* MoIr [R-3m]: PET-OMAD-S (machine-learned potential) E − E(Pmma) 214.1 meV atom⁻¹
* MoCu [R-3m]: SCAN (remark: doubtful: it includes the strain energy of another functional's geometry) E − E(Pmma) 128.7 meV atom⁻¹
* germanium(II) selenide [P6_3mc]: PET-MAD-S 1.6 (machine-learned potential) (remark: doubtful: it includes the strain energy of another functional's geometry) E − E(Pmma) 229.2 meV atom⁻¹
* MoAg [Pm-3m]: RPA@r²SCAN E − E(Pmma) 437.0 meV atom⁻¹
* MoPd [R-3m]: PET-OMAD-S (machine-learned potential) E − E(Pmma) 120.5 meV atom⁻¹
* TaRh [Pnma]: PET-MAD-S 1.6 (machine-learned potential) E − E(Pmma) 46.53 meV atom⁻¹
* FeMn [Pm-3m]: GGA-PBEsol (remark: doubtful) E − E(Pmma) 157.9 meV atom⁻¹
* NbPt [Pm-3m]: DFT-LDA (remark: doubtful: it includes the strain energy of another functional's geometry) E − E(Pmma) 405.1 meV atom⁻¹
* B2 TiPt [Pm-3m]: DFT-LDA (remark: doubtful: it includes the strain energy of another functional's geometry) E − E(Pmma) 178.4 meV atom⁻¹
* LaZrNO2 [Imma]: GGA-PBEsol E − E(Pmma) -92.87 meV atom⁻¹
* NiIn5 [I4/mcm]: vdW-DF3-opt2 (remark: doubtful: it includes the strain energy of another functional's geometry) E − E(Pmma) 23.39 meV atom⁻¹